{"compound": "the reaction Al(CH3CH(CH2)CH3)F* → AlF* + CH3CH(CH2)CH3* on Al-terminated γ-TiAl(110)", "method": "rev-vdW-DF2", "remark": "this method puts whole depositions too far uphill", "reaction energy (each species adsorbed separately) [eV]": 0.58}
{"compound": "P substituting for Te in free-standing monolayer 2H-MoTe2", "method": "DFT-HSE06", "remark": "such sites, shapes and spins missed their lab check", "net spin moment (charge -1) [μB]": 0.0, "distance from the P atom to its nearest neighbour, Mo (charge -1) [Å]": 2.43, "Bader charge of the P atom (charge -1) [e]": -0.62}
{"compound": "one Mn atom on free-standing monolayer 1H-NbS2 with two S vacancies, one in each face and as close as they can be", "method": "rev-vdW-DF2", "remark": "not checked against measurements; assumes that the spin changes freely", "barrier to pass through the sheet from where it lands [eV]": 1.80}
{"compound": "Gd/F co-substituted polar orthorhombic Hf0.5Zr0.5O2, Gd at 3.12% of the cation sublattice and F at 1.56% of the anion sublattice", "system": "stress-free, one quasi-random Zr16Hf15GdO63F cell, lowest unconstrained path found for polarization reversal in 32 formula units", "method": "DFT-r2SCAN", "remark": "not checked against measurements", "switching barrier [meV per formula unit]": 59.0}
{"compound": "amorphous HfO2 with 6.7 OH/nm²", "system": "reaction [C4H9S]* + Ru(EtCp)2 → EtCp* + [C4H9S]Ru(EtCp) (Ru(EtCp)2 = bis(ethylcyclopentadienyl)ruthenium) at a full inhibitor layer of butanethiol (bound by BuSH + OH* → C4H9S* + H2O; 3.3 per nm²), less one molecule per cell,, 1.19 nm² cell, gas at 10 Pa", "method": "transition-state theory on r2SCAN+rVV10", "remark": "not checked against measurements; a lower path may exist; from a constrained structure, not a true saddle; one patch of a glass that a learned potential made; the constraint may raise the top; the true top may be higher; with estimated vibrations", "log10 of the prefactor of the reaction from the adsorbed state in s⁻¹ (250 °C)": 12.5, "log10 of the rate constant of the reaction from the adsorbed state in s⁻¹ (250 °C)": -24.6}
{"compound": "strontium and molybdenum co-doped ZrO2, monoclinic P21/c polymorph, 6.25% and 6.25% of cation sites respectively", "system": "stress-free, one quasi-random Zr28Sr2Mo2O64 cell", "method": "DFT-HSE06", "remark": "not checked against measurements", "shortest edge of the pseudocubic cell [Å]": 5.178, "middle edge of the pseudocubic cell [Å]": 5.180, "longest edge of the pseudocubic cell [Å]": 5.415}
{"compound": "NH2/NH3-terminated AlN(0001), with NH2 on 3/4 and NH3 on 1/4 of the topmost Al atoms", "system": "(cyclopentadienyl)trimethoxohafnium adsorbed, 1.00 nm² cell", "method": "transition-state theory on HSE06-D3(BJ)//r2SCAN+rVV10", "remark": "not checked against measurements; the polar slab has an unscreened field", "log10 of the rate constant of molecular desorption in s⁻¹ (150 °C)": 12.3}
{"compound": "P-doped Σ9 (221)[1-10] symmetric tilt grain boundary in fcc Cu", "system": "substituting for Cu, 2.61 solute atoms per nm²", "method": "PBEsol + Landauer transport", "remark": "the same calculation in r2SCAN missed its lab check on pure metals' clean boundaries; may not be converged", "specific resistance added to the clean boundary's [fΩ m²]": 0.141, "specific resistance [fΩ m²]": 0.387, "mean electron reflection probability [%]": 30.6, "Landauer conductance per area [×10¹⁵ S/m²]": 0.7904}
{"compound": "a free-standing (110) film of 2 cation layers cut from tetragonal (P42/nmc) ZrO2", "system": "indexed on a 3.6 × 3.6 × 5.2 Å cell, with 2 H2O taken up on each face per 26 Å² cell", "method": "r2SCAN+rVV10", "remark": "not checked against measurements; sensitive to the arrangement of H", "magnitude of the difference between its faces' vacuum levels [eV]": 0.01}
{"compound": "hexagonal La2O3", "space_group": "P-3m1", "system": "As on La's site", "method": "DD-RSH-CAM", "remark": "a further charge may be stable", "highest stable charge [e]": 2, "lowest stable charge [e]": 0.00}
{"compound": "polar orthorhombic (Pca21) HfO2 with Sc on 6.25% of the cation sites and compensating vacancies on 1.56% of the O sites", "system": "stress-free, one quasi-random Hf30Sc2O63 cell, uniform polarization reversal with the polar and spacer layers swapping roles", "method": "r2SCAN+rVV10", "remark": "another path to the same state is lower", "volume per cation site (at the transition state) [Å³]": 35.20, "theoretical band gap (at the transition state) [eV]": 4.22}
{"compound": "alpha-Al2O3", "space_group": "#167", "system": "Ca substitutional on Al, in its lowest form at each charge", "method": "DD-r2SCAN", "remark": "not checked against measurements", "lowest principal value of the elastic dipole (positive if it expands the crystal) (charge -1, Fermi level at the valence band top) [eV]": 10.6, "middle principal value of the elastic dipole (positive if it expands the crystal) (charge -1, Fermi level at the valence band top) [eV]": 27.8, "highest principal value of the elastic dipole (positive if it expands the crystal) (charge -1, Fermi level at the valence band top) [eV]": 27.8}
{"compound": "gas-phase reaction Hf(CH3O)3Cp + Si(OH)2(OSiH3)2 → Hf(OSi(OH)(OSiH3)2)(CH3O)2Cp + CH3OH", "system": "second reactant: a molecular model of a geminal silanol; surface modeled: silica", "method": "PW6B95-D3(BJ)//ωB97X-D3(BJ)", "remark": "not checked against measurements; the saddle lies below the separated products", "activation enthalpy at 298 K (from separated reactants, singlet path) [kJ/mol]": -52.7}
{"compound": "gaseous ReMe", "system": "name: methylrhenium", "method": "r2SCAN-D4//ωB97X-D3(BJ)", "remark": "not checked against measurements", "adiabatic ionization energy [eV]": 6.82, "vertical electron affinity [eV]": 0.47, "adiabatic electron affinity [eV]": 0.55, "anion vertical detachment energy [eV]": 0.74}
{"compound": "amorphous SiO2 with a surface OH density of 4.1 nm⁻²", "system": "etch step (*O)Si(OH)3 + H3PO4(g) → *OH + Si(OH)3(OPO(OH)2)(g) (H3PO4 breaking the last Si-O back bond; once the site has reacted with 2 H2O), at the Si that starts bonded to O at 1.61, O at 1.61, O at 1.63 and O at 1.65 Å, whose 1.63 Å bond breaks, 1.45 nm² cell", "method": "HSE06-D3(BJ)//r2SCAN+rVV10", "remark": "one patch of a glass that a learned potential made; one site of one small amorphous model; the surface is metastable, as it has a lower form", "lowest unoccupied level of the slab (after the step, with any gaseous product gone, relative to vacuum) [eV]": -1.43}
{"compound": "gas-phase dissociative electron attachment e⁻ + TaMeCl → TaCl + CH3⁻", "method": "CCSD(T)//ωB97X-D3(BJ)", "remark": "not checked against measurements; includes a large, rough spin-orbit shift; a ground state's spin is unsure", "thermochemical threshold energy at 0 K [eV]": 2.82}
{"compound": "SiHF3* -> SiHF2* + F* on PtSi(011) with Si termination, in the b < a < c setting", "method": "RPBE//rev-vdW-DF2", "remark": "not checked against measurements", "reaction energy (each species adsorbed separately) [eV]": -0.92}
{"compound": "clean AlAs (110) facet", "system": "reaction In(CH3)3(g) → In(CH3)2* + CH3* (dissociative adsorption; In(CH3)2 goes to the As atom and CH3 to the Al atom) at two bonded surface atoms (bare Al and bare As), 1.36 nm² cell", "method": "ωB97M-V//r2SCAN+rVV10", "remark": "not checked against measurements", "reaction energy (from the separated reactants to the product) [eV]": -2.15}
{"compound": "otherwise clean Si(001)-2×1 at ε∥ = +1.5%", "system": "reaction H* + H* → H2(g) (recombinative desorption) at the two atoms of one dimer (Si-H and Si-H), 2.44 nm² cell", "method": "transition-state theory on r2SCAN+rVV10", "remark": "this method missed its lab check on barriers", "log10 of the rate constant of crossing the barrier in s⁻¹ (400 °C)": -4.6, "log10 of the rate constant of crossing the barrier in s⁻¹ (600 °C)": -0.4, "log10 of the rate constant of crossing the barrier in s⁻¹ (800 °C)": 2.2, "log10 of the rate constant of crossing the barrier in s⁻¹ (1000 °C)": 4.0}
{"compound": "reaction NiI* → Ni* + I* on Ni-terminated δ-Ni2Si(100) (axes b < a < c)", "method": "harmonic transition-state theory on optB88-vdW//rev-vdW-DF2", "remark": "the same calculation in rev-vdW-DF2 missed its lab check on barriers; no saddle was found on the path", "log10 of the forward rate constant in s⁻¹ (200 °C)": 6.0, "log10 of the forward rate constant in s⁻¹ (300 °C)": 7.3, "log10 of the forward rate constant in s⁻¹ (400 °C)": 8.3, "log10 of the backward rate constant in s⁻¹ (300 °C, per site at unit coverages)": 8.9}
{"compound": "Mn-decorated (11-23)[1-100] symmetric tilt grain boundary in hcp Ru", "system": "substituting for Ru, 1.21 solute atoms per nm²", "method": "r2SCAN + Landauer transport", "remark": "this method missed its lab check on pure metals' clean boundaries; what a magnetic solute adds depends strongly on the functional; may not be converged", "specific resistance of one spin channel alone (spin up) [fΩ m²]": 1.30, "specific resistance of one spin channel alone (spin down) [fΩ m²]": 1.31}
{"compound": "•N≡Ga3 center near the interface of Al2O3 on GaN(0001)", "system": "1.1 Å into the GaN from interface 2, the N face, (000-1), of GaN against Al2O3, total charge 0, reaction: N• + H2 → N-H + H", "method": "LC-ωPBE", "remark": "one path at one site in one model; the start was held apart, and is no minimum; the released atom ends up bonded, not free; not checked against measurements", "reaction energy (final less initial state) [eV]": -0.88}
{"compound": "the reaction Rh(cod)(Cp)* → Rh(Cp)* + cod* on Rh(111) precovered with 5.1 O per nm²", "system": "1.57 nm² cell, cod: 1,5-cyclooctadiene", "method": "rev-vdW-DF2", "remark": "DFT didn't follow the whole path", "Rh-C distance in the transition state (breaking bond) [Å]": 2.19, "magnitude of the transition state's imaginary frequency (rigid slab) [cm-1]": 30, "net Bader charge on the adsorbate in the transition state [e]": 0.66, "zero-point correction to the forward barrier [eV]": 0.02}
{"compound": "the gas-phase dissociative ionization e⁻ + Ta(SH)4 → Ta(SH)3⁺ + SH + 2 e⁻", "method": "ωB97M-V//ωB97X-D3(BJ)", "remark": "not checked against measurements", "thermochemical threshold energy at 0 K [eV]": 10.79}
{"compound": "amorphous InGaZnO4 (cooled at 3 K/ps)", "system": "O atom (bonded to 2 In and 1 Ga; 3.39 Å from the defect) at an O vacancy (charge +2; the missing O was bonded to 2 In and 1 Zn; nearest metals In at 2.2 Å, Zn at 2.5 Å, Ga at 2.9 Å, In at 3.4 Å and Zn at 3.5 Å)", "method": "HSE06 on r2SCAN geometries", "remark": "such values missed their lab check; a learned potential made the glass; the sign means little, as η is near 1", "quadrupole coupling C_Q of ¹⁷O [MHz]": -4.26}
{"compound": "ZrIrSn", "space_group": "#190", "system": "r2SCAN structure", "method": "r2SCAN + Boltzmann transport with a constant mean free path", "remark": "not checked against measurements", "transverse orbital magnetoresistance Δρ/ρ (averaged over three axes, with field times mean free path at 100 T nm) [%]": 1.3, "transverse orbital magnetoresistance Δρ/ρ (averaged over three axes, with field times mean free path at 1000 T nm) [%]": 54, "longitudinal orbital magnetoresistance Δρ/ρ (averaged over three axes, with field times mean free path at 100 T nm) [%]": 0.54, "longitudinal orbital magnetoresistance Δρ/ρ (averaged over three axes, with field times mean free path at 1000 T nm) [%]": 19}
{"compound": "SiCl3CH3* → SiCl2CH3* + Cl* on Ir(111)", "method": "harmonic transition-state theory on optB88-vdW//rev-vdW-DF2", "remark": "the same calculation in rev-vdW-DF2 missed its lab check on barriers", "log10 of the forward rate constant in s⁻¹ (200 °C)": 6.4, "log10 of the forward rate constant in s⁻¹ (300 °C)": 7.4, "log10 of the forward rate constant in s⁻¹ (400 °C)": 8.1, "log10 of the backward rate constant in s⁻¹ (300 °C, per site at unit coverages)": -2.5, "log10 of the reaction probability per collision from the gas (300 °C)": -3.6}
{"compound": "ZB InP", "system": "vacancy-mediated Ga diffusion on the In sublattice, path: the lowest for long-range travel, charge -3", "method": "DFT-HSE06", "remark": "the same calculation in r2SCAN missed its lab check", "migration volume (positive if pressure raises the barrier) [Å³]": -0.8, "slope of the migration barrier with tensile biaxial strain in the (001) plane (minimum over orientations) [meV/%]": -48, "slope of the migration barrier with tensile biaxial strain in the (001) plane (maximum over orientations) [meV/%]": 105, "slope of the migration barrier with tensile strain under uniaxial stress along [110] (minimum over orientations) [meV/%]": -24, "slope of the migration barrier with tensile strain under uniaxial stress along [110] (maximum over orientations) [meV/%]": 61}
{"compound": "W(110) (clean surface)", "system": "trimethylaluminium adsorbed on a full inhibitor layer of butanethiol (bound by BuSH → C4H9* + S* + ½ H2; 2.7 per nm²), less one molecule per cell,, 1.48 nm² cell", "method": "transition-state theory on optB88-vdW//r2SCAN+rVV10", "remark": "not checked against measurements; with estimated vibrations", "Arrhenius activation energy of molecular desorption (250 °C) [eV]": 1.57, "log10 of the rate constant of molecular desorption in s⁻¹ (150 °C)": 0.6, "log10 of the rate constant of molecular desorption in s⁻¹ (250 °C)": 4.2, "log10 of the rate constant of molecular desorption in s⁻¹ (350 °C)": 6.6}
{"compound": "clean NiSi(010) (Pnma setting, b the shortest axis)", "system": "surface Si atom (bonded to 4 Ni and Si, and to Cl of the adsorbate; 0.1 Å above the adsorbate-free surface's top heavy atom) beside reacted SiH2Cl2 (split into ClH2Si (on Ni and Si) and Cl (on Si)), coverage 0.89 per nm²", "method": "r2SCAN+rVV10", "remark": "the thin slab distorts; the surface is metastable, as it has a lower form; other products may be lower", "shortest bond length Si-Ni [Å]": 2.26, "longest bond length Si-Ni [Å]": 2.44, "bond length Si-Si [Å]": 2.48, "bond length Si-Cl (to the adsorbate) [Å]": 2.11}
{"compound": "O-site N dopant in amorphous InGaZnO (In/Ga/Zn = 3/1/1)", "system": "at an O site originally bonded to In at 2.12 Å, In at 2.24 Å, In at 2.34 Å, In at 2.37 Å, Fermi level at the conduction band minimum, against ½N2 and ½O2", "method": "DFT-r2SCAN", "remark": "a learned potential made the glass; not checked against measurements, and a related check on crystals missed; one site in one model; includes a lasting rearrangement of the glass", "formation energy (charge +1) [eV]": 4.89}
{"compound": "initially bare Si0.5Ge0.5(100), with buckled dimers (p(2×2)), after adsorbing 6.5 HF per nm²", "system": "1.23 nm² cell", "method": "RPBE//r2SCAN+rVV10", "remark": "a rebuilt layer, which a real surface needn't reach; one random arrangement of the alloy; r2SCAN+rVV10 missed its lab check on level shifts", "shift of the vacuum level from the unmodified surface (against the potential deep in the slab) [eV]": 0.62}